Simulation summary

Formula & System & Functional & Remark & Result \\
\hline
4-formula-unit SrTiO$_3$ perovskite supercell with 1 Hf substituted for Ti & (110) film biaxially strained by -2%, space group P1, axes a$_{pc}$ ≤ b$_{pc}$, single-domain state at 0 K, mechanically clamped & PBEsol & the same calculation in r2SCAN+rVV10 missed its lab check; for one orientation of the dopants; the cell is polar, so this may be a frozen ferroelectric's response; omits the quantum motion that keeps real SrTiO3 non-polar & mean static relative permittivity 144; zero-frequency dielectric constant for E ⊥ film plane 64.7; a-axis static dielectric constant 86.4; zero-frequency dielectric constant for E ∥ b 82.2; static relative permittivity along the c axis 264 \\
aluminum- and scandium-doped Pca2_1 Hf$_{0.5}$Zr$_{0.5}$O$_2$ with the two dopants on 6.25% and 6.25% of the cation sites respectively and 3.12% of the O sites vacant for charge compensation & stress-free, Hf$_{14}$Zr$_{14}$Al$_2$Sc$_2$O$_{62}$ SQS supercell, one configuration & LDA & a more distorted form of the stress-free polar phase is lower & ε$_r$^S (static, mean) 25.2; clamped static relative permittivity along a (long axis) 20.4; clamped static relative permittivity along b 25.5; static k value along the polar c axis at fixed strain 29.6 \\
HfO$_2$ in the tetragonal P42/nmc phase with 6.25% aluminum and 6.25% niobium substitution on the cation sublattice & stress-free, Hf$_{28}$Al$_2$Nb$_2$O$_{64}$ SQS supercell, one configuration & HSE06 & the same calculation in r2SCAN+rVV10 missed its lab check; the tetragonal cell is distorted, and is tetragonal only on average; the cell is held, and may deform if free & ε$_r$^S (static, mean) 22.4; ε$_{min}$^S (static, smallest principal value) 16.1; median principal value of the static relative permittivity tensor, constant strain 24.3; highest principal component of the static clamped-strain permittivity 26.8 \\
monoclinic (P21/c) HfO2 with Bi on 12.5% of the cation sites and compensating vacancies on 3.12% of the O sites & stress-free, one quasi-random Hf28Bi4O62 cell & r2SCAN+rVV10 & - & ε$_r$^S (static, mean) 19.9; ε$_{min}$^S (static, smallest principal value) 16.3; median principal value of the static relative permittivity tensor, constant strain 20.0; highest principal component of the static clamped-strain permittivity 23.3 \\